Formula	Space group	Method	Remark	CBM effective mass [m0]
CuZn$_{2}$AlS$_{4}$ (copper zinc aluminum sulfide)	I-4	DFT (r2SCAN)	-	0.22
Cd3 S1 Te3 Zn1	Cm	PBEsol+D3	-	0.08
Pt1 S1 Se3 Zr1	Pm	HSE06+D3(BJ)	doubtful	0.38
CsHg$_{2}$InSe$_{4}$ (cesium mercury indium selenide)	I222	AM05	-	0.31
Cs$_{2}$Na$_{2}$TiTe$_{4}$ (cesium sodium titanium telluride)	C222	DFT (r2SCAN)	doubtful	4.91
Rb$_{3}$TlCl$_{4}$ (rubidium thallium chloride)	I4/mmm	DFT (r2SCAN)	-	0.66
CaMgSi (calcium magnesium silicide)	F-43m	PBEsol+D3(BJ)+SOC	-	0.34
C3 F1 La1 Li1 O9 Y1	P3m1	DFT (r2SCAN)	doubtful: two programs disagree under PBEsol	1.70
LaAlS$_{2}$ (lanthanum aluminum sulfide)	Pmn2$_{1}$	PBEsol+D3	-	0.70
Cs2Rb4OTe2	C2/m	DFT (r2SCAN)	-	0.32
SnGe3O6	R3	HLE16	doubtful	1.20
Sr4AlGa3O10	Fmm2	TASK	-	0.33
Al2 In2 P3 Sb1	Pmm2	rev-vdW-DF2	-	0.10
Al7 C2 Ga1 O8	Cm	DFT-PBEsol	-	0.37
Al2 B2 N1 P3	C2	DFT (r2SCAN)	-	0.29
B1 In3 P3 Sb1	Amm2	TASK	-	0.10
SrNiH$_{6}$ (strontium nickel hydride)	R-3m	rSCAN	-	0.44
K$_{2}$AgIrH$_{6}$ (potassium silver iridium hydride)	P-3m1	r2SCAN-L	-	0.67
ScInAl$_{2}$N$_{4}$ (scandium indium aluminum nitride)	P2/m	TASK	doubtful	0.59
InAl$_{3}$S$_{4}$ (indium aluminum sulfide)	P6$_{3}$mc	HSE06+D3(BJ)	-	0.55
Ge2 La1 O8 Ta1	I-4m2	SCAN	-	0.43
Hg2Mg2STe2Se	Amm2	vdW-DF-cx	-	0.08
C1 Ge1 Pt2 Ti2	R3m	rSCAN	-	0.43
YSc$_{2}$Cu$_{3}$O$_{6}$ (yttrium scandium copper oxide)	C2/m	DFT-PBEsol	doubtful: it relaxed to a cell whose proportions differ from the given one's by over 8%	0.65